First-principles data

beta-Y$_2$Si$_2$O$_7$ (C2/m) / r²SCAN / net magnetic moment μ: 0.0 μB/atom
MnBr$_2$ (manganese bromide) (P$\bar{3}$1m) / r2SCAN+U+rVV10 / net magnetic moment μ: 0.6 μB/atom